DFT results

According to HSE06, MgSn(AsO4)2 (C2/m) has a computed E_gap of 3.7 eV. According to PBEsol, orthorhombic V2CrH6 (#71) has a computed E_gap of 0.0 eV.